Bi2MgNb2O9 (space group I4/mmm) by HSE => theoretical band-gap energy 2.87 eV